Simulation summary

Task: estimate the PBEsol result for orthorhombic TiAlW₄ (Cmmm) (1 + 1 superlattice).
Answer: mean bond length at the Al site for 8-fold coordination 2.708 Å